First-principles data

TiBr$_{4}$/α-Al$_{2}$O$_{3}$(0001) (clean surface), coverage 0.73 per nm², intact
functional: rev-vdW-DF2//r2SCAN+rVV10
remark: not checked against measurements; partly dissociated, with a bond stretched by over 18%
energy of adsorption, negative when adsorption is favorable: -2.98 eV

octafluorocyclobutane adsorbed on α-quartz SiO2(0001) with 9.7 geminal silanols per nm², coverage 0.70 per nm², intact
functional: rev-vdW-DF2//r2SCAN+rVV10
remark: the same calculation in r2SCAN+rVV10 missed its lab check
energy of adsorption, negative when adsorption is favorable: -0.25 eV

RuO$_{2}$ adsorbed on Ru(0001) with an O precoverage of 3.9 nm⁻², 1.02 nm² cell
functional: rev-vdW-DF2
remark: this method missed its lab check on clean surfaces; the layer rearranges into a higher form than its reference, and a lower one may exist
E$_{ad}$ (negative = bound): -4.35 eV
E$_{ads}$ − E$_{ads}$(clean surface), positive if weaker: 0.68 eV

SiF$_{4}$ adsorbed on a β-Si$_{3}$N$_{4}$(0001) surface terminated with 6.0 NH$_{2}$ nm⁻² and 6.0 NH nm⁻², coverage 0.67 per nm², intact
functional: r2SCAN+rVV10
remark: not checked against measurements
energy of adsorption, negative when adsorption is favorable: -0.80 eV